DFT results

## HfCp2Cl2 adsorbed on dried amorphous SiO2, with strained, exposed Si and 1.4 free OH per nm², coverage 0.69 per nm², intact
ωB97M-V//r2SCAN+rVV10 results
remark: the same calculation in r2SCAN+rVV10 missed its lab check; one small patch, and a learned potential made the glass; the surface is metastable, as it has a lower form
binding energy to the surface (negative if bound): -1.24 eV

## CH3F on Si(111) terminated by one H atom per surface Si atom, molecularly adsorbed at 0.87 per nm²
ωB97M-V//r2SCAN+rVV10 results
remark: not checked against measurements
binding energy to the surface (negative if bound): -0.17 eV

## COS on the hydroxylated (0001) face of alpha-phase Al2O3 bearing 15.3 bridging OH nm⁻², molecularly adsorbed at 0.73 per nm²
RPBE-D3//r2SCAN+rVV10 results
remark: not checked against measurements
binding energy to the surface (negative if bound): -0.35 eV